First-principles data

low-density a-InGaZnO$_4$ (ρ = 5.53 g/cm³), O atom (bonded to 2 Ga and 1 Zn; 3.16 Å from the defect) at an O vacancy (charge +2; the missing O was bonded to 1 In, 1 Ga and 2 Zn; nearest metals Ga at 2.4 Å, In at 2.5 Å, Zn at 2.5 Å, Zn at 2.8 Å and Ga at 3.2 Å)
functional: r2SCAN meta-GGA
remark: not checked against measurements; a learned potential made the glass; without the cell's charged background, about 0.2 eV higher per unit of positive charge; with the core hole its sign may differ
initial-state O 1s core-level shift (CLS) from the mean O binding energy in the defect-free film: 0.76 eV
initial-state contribution to the O 1s binding energy shift, referenced to the same atom with no defect present: 0.66 eV